Relaxed structures from a DFT study of P on N's site at the threading edge (a-type) dislocation in AlN (P63mc)

They can include metastable forms and reference structures, such as a clean host or a free molecule. Learned potentials proposed many of the starting structures, and made any amorphous part.

The defect in the dipole's cell (Al340N339P, charge +2), relaxed in r2SCAN:
680
Lattice="26.4386 0 -0.0002 1.6211 26.9622 -0.0001 0 0 9.9566" pbc="T T T"
Al 20.696 13.57 0.001
Al 23.663 13.59 0.006
Al 26.576 13.804 0
Al 22.179 16.22 0.015
Al 25.026 16.493 0.005
Al 1.529 16.678 0
Al 20.858 18.986 0.006
Al 26.325 19.314 0.009
Al 2.89 19.506 0.002
P 23.438 20.392 1.648
N 8.975 9.051 1.817
N 18.938 0.14 1.905
N 22.205 0.124 1.906
N 15.614 0.331 1.9
N 25.523 0.269 1.901
N 2.411 0.454 1.898
N 12.29 0.546 1.898
N 5.72 0.616 1.898
N 9.002 0.666 1.899
N 20.581 2.795 1.897
N 23.816 2.823 1.898
N 17.343 2.865 1.898
N 0.66 2.951 1.898
N 14.042 3.045 1.898
N 3.979 3.128 1.898
N 7.338 3.32 1.9
N 10.687 3.279 1.899
N 19.019 5.494 1.893
N 22.194 5.469 1.893
N 25.382 5.528 1.895
N 15.819 5.603 1.897
N 2.175 5.668 1.899
N 12.54 5.82 1.903
N 5.476 5.89 1.906
N 8.986 6.241 1.93
N 20.661 8.174 1.886
N 23.722 8.188 1.888
N 17.617 8.255 1.884
N 26.771 8.297 1.887
N 14.625 8.429 1.879
N 3.327 8.492 1.881
N 11.744 8.709 1.855
N 6.197 8.774 1.853
N 19.206 10.931 1.88
N 22.186 10.882 1.883
N 25.165 10.964 1.885
N 16.263 11.103 1.877
N 1.664 11.16 1.884
N 13.362 11.342 1.87
N 4.574 11.391 1.872
N 7.478 11.619 1.854
N 10.473 11.6 1.854
N 20.709 13.595 1.878
N 23.654 13.62 1.884
N 17.79 13.774 1.878
N 26.553 13.843 1.891
N 3.039 14.044 1.881
N 14.886 14.009 1.875
N 5.974 14.236 1.871
N 11.965 14.218 1.867
N 8.973 14.297 1.865
N 22.182 16.245 1.886
N 19.298 16.414 1.874
N 25.007 16.546 1.911
N 1.509 16.705 1.888
N 16.408 16.681 1.878
N 4.46 16.881 1.881
N 13.469 16.87 1.873
N 7.462 16.974 1.875
N 10.478 16.971 1.872
N 20.901 18.991 1.882
N 18.025 19.336 1.874
N 26.337 19.349 1.903
N 2.881 19.519 1.89
N 15.053 19.521 1.877
N 5.916 19.63 1.883
N 12.031 19.633 1.878
N 8.976 19.67 1.88
N 24.484 21.816 1.877
N 20.059 21.852 1.885
N 16.868 22.102 1.889
N 27.563 22.092 1.892
N 4.263 22.236 1.892
N 7.413 22.319 1.889
N 10.562 22.326 1.887
N 13.711 22.253 1.887
N 22.199 24.329 1.92
N 25.587 24.532 1.907
N 18.785 24.58 1.904
N 2.486 24.758 1.9
N 15.467 24.803 1.896
N 5.755 24.906 1.896
N 12.215 24.943 1.894
N 8.99 24.977 1.894
Al 18.95 1.971 2.476
Al 22.199 1.954 2.477
Al 15.655 2.137 2.476
Al 25.485 2.077 2.477
Al 2.359 2.247 2.478
Al 5.69 2.421 2.476
Al 12.328 2.352 2.476
Al 9.006 2.481 2.475
Al 20.599 4.602 2.478
Al 23.798 4.63 2.479
Al 0.591 4.747 2.48
Al 17.395 4.672 2.477
Al 14.14 4.84 2.479
Al 3.87 4.915 2.481
Al 7.243 5.115 2.495
Al 10.802 5.066 2.503
Al 19.109 7.292 2.481
Al 22.193 7.266 2.482
Al 25.282 7.325 2.484
Al 16.053 7.4 2.481
Al 1.907 7.458 2.485
Al 4.897 7.65 2.484
Al 13.056 7.589 2.482
Al 7.704 7.947 2.492
Al 10.215 7.9 2.485
Al 17.68 10.047 2.48
Al 20.679 9.96 2.483
Al 23.698 9.974 2.486
Al 26.696 10.088 2.485
Al 14.73 10.228 2.476
Al 3.204 10.286 2.48
Al 6.105 10.54 2.474
Al 11.829 10.489 2.47
Al 8.971 10.748 2.469
Al 22.184 12.65 2.489
Al 19.196 12.706 2.482
Al 25.165 12.737 2.49
Al 16.264 12.894 2.476
Al 1.65 12.951 2.483
Al 13.359 13.13 2.472
Al 4.57 13.169 2.478
Al 10.451 13.349 2.474
Al 7.49 13.364 2.476
Al 20.674 15.338 2.489
Al 23.671 15.362 2.503
Al 17.767 15.553 2.48
Al 26.562 15.625 2.488
Al 3.047 15.824 2.485
Al 14.874 15.8 2.474
Al 5.991 16.004 2.479
Al 11.946 15.99 2.474
Al 8.972 16.063 2.476
Al 19.321 18.175 2.471
Al 1.471 18.479 2.488
Al 16.463 18.474 2.474
Al 4.441 18.659 2.481
Al 10.493 18.749 2.474
Al 13.504 18.654 2.474
Al 7.461 18.751 2.477
Al 18.346 21.109 2.467
Al 26.138 21.104 2.516
Al 2.754 21.299 2.482
Al 15.232 21.303 2.47
Al 5.868 21.413 2.477
Al 12.111 21.418 2.472
Al 8.99 21.455 2.474
Al 20.381 23.642 2.472
Al 23.959 23.64 2.486
Al 17.051 23.888 2.472
Al 27.342 23.872 2.479
Al 4.168 24.023 2.477
Al 13.8 24.043 2.472
Al 7.392 24.109 2.475
Al 10.592 24.118 2.473
Al 22.187 26.221 2.477
Al 18.847 26.39 2.475
Al 25.521 26.363 2.474
Al 2.419 26.55 2.478
Al 15.523 26.602 2.473
Al 5.723 26.701 2.475
Al 12.241 26.745 2.473
Al 8.992 26.778 2.474
Al 22.136 17.895 2.59
Al 24.994 18.295 2.551
Al 21.306 20.677 2.58
N 7.674 7.848 4.341
N 10.249 7.816 4.34
N 8.968 10.718 4.325
N 7.495 13.346 4.35
N 10.44 13.329 4.349
N 19.322 18.16 4.339
N 18.95 1.985 4.389
N 22.201 1.968 4.389
N 25.486 2.103 4.385
N 15.655 2.16 4.387
N 2.356 2.273 4.387
N 5.689 2.444 4.391
N 12.324 2.377 4.39
N 9.004 2.501 4.39
N 20.601 4.612 4.382
N 23.798 4.642 4.382
N 17.4 4.683 4.383
N 0.586 4.765 4.383
N 3.861 4.936 4.386
N 14.144 4.859 4.386
N 7.248 5.141 4.394
N 10.779 5.103 4.391
N 19.115 7.29 4.374
N 22.194 7.268 4.375
N 25.276 7.325 4.375
N 16.068 7.39 4.37
N 1.891 7.451 4.371
N 4.862 7.624 4.362
N 13.087 7.565 4.362
N 17.676 10.035 4.368
N 20.679 9.955 4.371
N 23.7 9.97 4.374
N 26.7 10.077 4.372
N 14.725 10.208 4.364
N 3.207 10.267 4.367
N 6.106 10.512 4.352
N 11.825 10.461 4.352
N 22.185 12.647 4.373
N 19.188 12.695 4.366
N 25.177 12.727 4.375
N 1.663 12.932 4.372
N 16.251 12.875 4.365
N 13.344 13.109 4.36
N 4.58 13.152 4.364
N 20.679 15.339 4.363
N 23.678 15.353 4.373
N 17.76 15.536 4.366
N 26.57 15.606 4.372
N 3.049 15.814 4.374
N 14.864 15.78 4.364
N 5.994 15.993 4.363
N 11.937 15.975 4.359
N 8.969 16.052 4.358
N 22.212 17.933 4.414
N 24.936 18.293 4.431
N 1.438 18.479 4.376
N 16.464 18.457 4.365
N 13.504 18.643 4.366
N 4.429 18.653 4.374
N 7.456 18.747 4.369
N 10.491 18.744 4.366
N 21.464 20.667 4.438
N 18.401 21.099 4.384
N 25.998 21.114 4.4
N 2.705 21.298 4.388
N 15.254 21.302 4.379
N 5.85 21.417 4.381
N 12.118 21.42 4.376
N 8.986 21.459 4.376
N 23.959 23.643 4.386
N 20.411 23.659 4.397
N 17.068 23.9 4.388
N 27.312 23.882 4.396
N 4.152 24.034 4.389
N 7.386 24.122 4.383
N 10.593 24.129 4.382
N 13.807 24.055 4.383
N 22.189 26.229 4.399
N 18.851 26.412 4.391
N 25.522 26.396 4.385
N 2.411 26.572 4.389
N 15.525 26.624 4.388
N 5.719 26.722 4.388
N 8.99 26.796 4.386
N 12.241 26.763 4.386
Al 12.547 5.829 4.939
Al 5.463 5.899 4.938
Al 8.978 6.299 4.86
Al 8.973 8.991 4.939
Al 18.922 0.183 4.965
Al 22.204 0.173 4.967
Al 25.539 0.325 4.968
Al 15.602 0.367 4.964
Al 2.419 0.49 4.967
Al 5.724 0.642 4.963
Al 12.283 0.574 4.962
Al 9.001 0.688 4.961
Al 20.579 2.822 4.965
Al 17.336 2.894 4.962
Al 23.82 2.855 4.964
Al 0.666 2.987 4.963
Al 14.037 3.074 4.959
Al 3.982 3.158 4.961
Al 7.339 3.345 4.954
Al 10.684 3.31 4.953
Al 19.021 5.505 4.963
Al 22.194 5.482 4.964
Al 25.381 5.542 4.963
Al 15.824 5.615 4.957
Al 2.168 5.682 4.957
Al 17.617 8.246 4.966
Al 20.66 8.168 4.968
Al 23.722 8.182 4.969
Al 26.771 8.286 4.968
Al 14.628 8.412 4.964
Al 3.323 8.473 4.966
Al 6.203 8.735 4.955
Al 11.739 8.675 4.953
Al 19.194 10.911 4.971
Al 22.185 10.863 4.976
Al 25.175 10.939 4.976
Al 1.681 11.13 4.97
Al 16.248 11.079 4.966
Al 13.345 11.315 4.96
Al 4.59 11.363 4.965
Al 7.49 11.587 4.96
Al 10.459 11.568 4.957
Al 20.691 13.565 4.98
Al 23.664 13.579 4.988
Al 17.765 13.744 4.97
Al 26.584 13.795 4.977
Al 3.064 14.014 4.972
Al 14.862 13.979 4.963
Al 5.993 14.212 4.966
Al 11.946 14.193 4.961
Al 8.973 14.278 4.961
Al 22.17 16.172 5.004
Al 19.271 16.387 4.978
Al 25.049 16.431 4.992
Al 1.533 16.676 4.985
Al 16.383 16.652 4.966
Al 13.452 16.849 4.964
Al 4.48 16.86 4.973
Al 7.47 16.96 4.966
Al 10.474 16.957 4.964
Al 20.809 19.002 4.961
Al 18 19.313 4.967
Al 26.359 19.333 5.009
Al 2.89 19.504 4.981
Al 15.043 19.507 4.967
Al 5.922 19.624 4.972
Al 12.027 19.626 4.966
Al 8.978 19.666 4.967
Al 20.098 21.869 4.971
Al 16.878 22.109 4.964
Al 27.554 22.115 5
Al 4.26 22.246 4.976
Al 7.414 22.328 4.969
Al 10.563 22.334 4.966
Al 13.712 22.26 4.966
Al 22.159 24.408 4.976
Al 18.772 24.617 4.968
Al 25.627 24.64 4.985
Al 2.497 24.795 4.976
Al 15.461 24.828 4.965
Al 5.761 24.929 4.969
Al 8.992 24.995 4.965
Al 12.213 24.962 4.964
Al 24.517 22.039 5.108
Al 23.436 18.999 5.247
N 11.744 8.709 6.833
N 6.197 8.774 6.831
N 8.976 9.051 6.795
N 13.361 11.341 6.848
N 7.478 11.619 6.832
N 10.474 11.6 6.832
N 5.976 14.236 6.849
N 11.964 14.218 6.846
N 8.973 14.297 6.844
N 22.166 16.188 6.85
N 20.784 18.958 6.801
N 18.936 0.147 6.884
N 22.204 0.136 6.884
N 15.613 0.332 6.879
N 25.528 0.283 6.879
N 2.41 0.454 6.877
N 12.289 0.546 6.877
N 5.72 0.616 6.877
N 9.001 0.666 6.877
N 20.58 2.798 6.876
N 23.816 2.826 6.877
N 17.342 2.867 6.877
N 0.662 2.955 6.876
N 14.042 3.045 6.876
N 3.979 3.128 6.876
N 7.338 3.319 6.879
N 10.687 3.279 6.878
N 19.018 5.494 6.872
N 22.193 5.47 6.872
N 25.382 5.528 6.873
N 15.819 5.603 6.875
N 2.176 5.669 6.877
N 12.54 5.82 6.881
N 5.477 5.889 6.884
N 8.986 6.241 6.908
N 20.66 8.172 6.864
N 23.722 8.186 6.866
N 17.616 8.254 6.862
N 26.772 8.294 6.865
N 14.625 8.429 6.857
N 3.328 8.489 6.859
N 19.203 10.926 6.858
N 22.185 10.877 6.861
N 25.167 10.957 6.863
N 16.262 11.101 6.856
N 1.669 11.151 6.862
N 4.575 11.39 6.85
N 20.7 13.582 6.856
N 23.656 13.605 6.864
N 17.786 13.768 6.856
N 26.568 13.818 6.867
N 3.042 14.042 6.86
N 14.884 14.007 6.853
N 19.287 16.406 6.86
N 25.047 16.445 6.862
N 1.513 16.702 6.873
N 16.401 16.68 6.857
N 4.464 16.881 6.859
N 13.466 16.87 6.852
N 7.463 16.974 6.853
N 10.477 16.971 6.851
N 17.986 19.335 6.856
N 26.36 19.336 6.867
N 2.888 19.517 6.866
N 15.037 19.523 6.854
N 5.917 19.63 6.861
N 12.025 19.634 6.856
N 8.975 19.671 6.858
N 20.047 21.872 6.866
N 24.398 21.901 6.884
N 16.863 22.105 6.866
N 27.531 22.083 6.883
N 4.252 22.233 6.872
N 7.41 22.319 6.867
N 10.56 22.327 6.865
N 13.708 22.254 6.865
N 22.189 24.355 6.901
N 18.786 24.583 6.885
N 25.598 24.583 6.891
N 2.481 24.756 6.88
N 15.467 24.805 6.874
N 5.752 24.904 6.874
N 12.214 24.944 6.872
N 8.989 24.977 6.872
N 23.461 19.068 7.101
Al 11.829 10.488 7.448
Al 8.971 10.747 7.447
Al 21.231 20.6 7.444
Al 26.007 21.104 7.435
Al 15.228 21.304 7.448
Al 12.109 21.418 7.45
Al 18.949 1.973 7.454
Al 22.198 1.96 7.456
Al 15.655 2.138 7.454
Al 25.488 2.084 7.456
Al 2.359 2.248 7.456
Al 5.69 2.42 7.455
Al 12.327 2.353 7.454
Al 9.005 2.481 7.454
Al 20.598 4.604 7.456
Al 23.798 4.631 7.457
Al 0.592 4.749 7.458
Al 17.394 4.672 7.456
Al 14.14 4.84 7.458
Al 3.87 4.915 7.459
Al 7.243 5.115 7.473
Al 10.801 5.066 7.481
Al 19.108 7.291 7.46
Al 22.193 7.266 7.461
Al 25.282 7.324 7.462
Al 16.052 7.399 7.46
Al 1.909 7.457 7.463
Al 4.898 7.649 7.463
Al 13.056 7.589 7.461
Al 7.705 7.947 7.47
Al 10.215 7.9 7.463
Al 17.678 10.045 7.459
Al 20.678 9.958 7.462
Al 23.698 9.972 7.464
Al 26.698 10.084 7.464
Al 14.728 10.227 7.454
Al 3.208 10.282 7.459
Al 6.106 10.539 7.452
Al 22.181 12.645 7.468
Al 19.191 12.699 7.462
Al 25.169 12.73 7.47
Al 1.659 12.939 7.464
Al 16.26 12.892 7.455
Al 13.357 13.129 7.451
Al 4.572 13.169 7.457
Al 10.45 13.348 7.452
Al 7.491 13.364 7.454
Al 20.667 15.324 7.477
Al 23.67 15.35 7.488
Al 17.758 15.546 7.458
Al 26.579 15.591 7.479
Al 3.052 15.824 7.463
Al 14.869 15.798 7.453
Al 5.992 16.004 7.458
Al 11.944 15.99 7.453
Al 8.971 16.063 7.454
Al 22.092 17.878 7.476
Al 19.276 18.169 7.471
Al 25.054 18.194 7.477
Al 1.473 18.488 7.476
Al 16.44 18.473 7.455
Al 4.443 18.659 7.461
Al 10.49 18.75 7.453
Al 13.496 18.654 7.453
Al 7.461 18.752 7.455
Al 18.329 21.104 7.452
Al 2.73 21.296 7.458
Al 5.862 21.413 7.454
Al 8.988 21.455 7.452
Al 23.966 23.619 7.451
Al 20.392 23.654 7.459
Al 17.051 23.89 7.45
Al 27.324 23.869 7.455
Al 4.163 24.021 7.455
Al 13.8 24.044 7.45
Al 7.39 24.109 7.453
Al 10.591 24.118 7.451
Al 22.187 26.226 7.454
Al 18.848 26.392 7.454
Al 25.524 26.381 7.457
Al 2.416 26.549 7.456
Al 15.523 26.603 7.452
Al 5.722 26.7 7.454
Al 12.241 26.745 7.451
Al 8.991 26.778 7.452
Al 23.378 19.301 9.214
N 21.461 20.618 9.241
N 16.068 7.39 9.348
N 1.89 7.451 9.35
N 4.862 7.624 9.341
N 13.087 7.564 9.34
N 7.674 7.848 9.319
N 10.249 7.816 9.318
N 17.677 10.035 9.347
N 14.725 10.208 9.343
N 3.206 10.268 9.347
N 6.106 10.512 9.33
N 11.825 10.461 9.331
N 8.968 10.718 9.304
N 19.191 12.697 9.347
N 16.252 12.876 9.344
N 13.345 13.109 9.339
N 4.579 13.152 9.343
N 7.494 13.346 9.328
N 10.44 13.329 9.327
N 17.762 15.537 9.344
N 14.865 15.78 9.343
N 5.993 15.992 9.342
N 11.937 15.975 9.338
N 8.969 16.052 9.337
N 22.181 17.923 9.333
N 24.96 18.27 9.339
N 16.465 18.457 9.346
N 13.505 18.643 9.346
N 7.456 18.747 9.348
N 10.492 18.744 9.345
N 26.032 21.096 9.349
N 18.95 1.983 9.368
N 22.201 1.968 9.368
N 25.486 2.102 9.365
N 15.656 2.158 9.366
N 2.356 2.272 9.365
N 5.689 2.444 9.369
N 12.324 2.376 9.368
N 9.005 2.501 9.369
N 20.601 4.611 9.361
N 23.798 4.642 9.361
N 17.4 4.683 9.361
N 0.586 4.765 9.361
N 3.861 4.936 9.365
N 14.145 4.858 9.364
N 7.248 5.141 9.372
N 10.779 5.103 9.37
N 19.116 7.29 9.352
N 22.194 7.268 9.354
N 25.276 7.325 9.353
N 20.679 9.956 9.35
N 23.7 9.97 9.352
N 26.699 10.077 9.351
N 22.186 12.648 9.352
N 25.175 12.729 9.354
N 1.659 12.935 9.354
N 20.688 15.341 9.354
N 23.678 15.363 9.365
N 26.554 15.613 9.37
N 3.048 15.813 9.352
N 19.332 18.17 9.351
N 1.441 18.482 9.37
N 4.43 18.653 9.354
N 18.404 21.101 9.363
N 2.717 21.297 9.364
N 15.256 21.302 9.357
N 5.853 21.417 9.358
N 12.119 21.42 9.354
N 8.988 21.459 9.354
N 20.423 23.646 9.382
N 23.964 23.633 9.391
N 17.069 23.899 9.367
N 27.312 23.879 9.376
N 4.153 24.035 9.367
N 7.387 24.122 9.362
N 10.593 24.13 9.36
N 13.808 24.055 9.362
N 22.191 26.225 9.38
N 18.854 26.406 9.37
N 25.521 26.393 9.373
N 2.411 26.571 9.367
N 15.525 26.623 9.366
N 5.719 26.722 9.366
N 8.99 26.796 9.364
N 12.241 26.763 9.365
Al 8.978 6.299 9.839
Al 18.924 0.18 9.942
Al 22.204 0.171 9.945
Al 25.539 0.322 9.946
Al 15.604 0.364 9.942
Al 2.418 0.49 9.945
Al 5.725 0.642 9.942
Al 12.284 0.573 9.94
Al 9.001 0.688 9.939
Al 20.579 2.821 9.943
Al 17.336 2.893 9.941
Al 23.82 2.854 9.942
Al 0.666 2.986 9.942
Al 14.038 3.073 9.938
Al 3.981 3.158 9.939
Al 7.339 3.345 9.933
Al 10.684 3.31 9.931
Al 19.021 5.505 9.941
Al 22.194 5.482 9.943
Al 25.381 5.542 9.941
Al 15.825 5.615 9.935
Al 2.167 5.682 9.936
Al 12.547 5.829 9.918
Al 5.463 5.899 9.917
Al 17.617 8.246 9.945
Al 20.66 8.169 9.947
Al 23.722 8.183 9.948
Al 26.77 8.287 9.947
Al 14.628 8.412 9.942
Al 3.323 8.474 9.945
Al 6.203 8.735 9.933
Al 11.74 8.675 9.931
Al 8.973 8.991 9.917
Al 19.195 10.913 9.95
Al 1.679 11.132 9.95
Al 16.248 11.079 9.944
Al 13.346 11.315 9.939
Al 4.59 11.363 9.944
Al 7.489 11.587 9.938
Al 10.459 11.568 9.936
Al 17.767 13.745 9.948
Al 14.862 13.98 9.942
Al 5.992 14.212 9.944
Al 11.946 14.193 9.94
Al 8.973 14.278 9.939
Al 16.385 16.653 9.945
Al 13.453 16.849 9.943
Al 7.469 16.96 9.945
Al 10.474 16.957 9.942
Al 18.006 19.317 9.945
Al 15.046 19.508 9.946
Al 5.923 19.624 9.949
Al 12.028 19.626 9.945
Al 8.979 19.666 9.945
Al 20.134 21.834 9.917
Al 16.882 22.109 9.944
Al 27.561 22.104 9.948
Al 7.416 22.328 9.946
Al 10.564 22.334 9.944
Al 13.714 22.26 9.944
Al 22.166 24.401 9.947
Al 18.776 24.608 9.945
Al 15.462 24.827 9.943
Al 5.761 24.93 9.946
Al 8.993 24.995 9.943
Al 12.213 24.962 9.942
Al 22.185 10.865 9.954
Al 25.174 10.942 9.954
Al 3.062 14.015 9.95
Al 19.275 16.388 9.952
Al 4.478 16.86 9.951
Al 24.531 21.977 9.952
Al 4.265 22.246 9.95
Al 25.623 24.627 9.952
Al 2.496 24.793 9.95
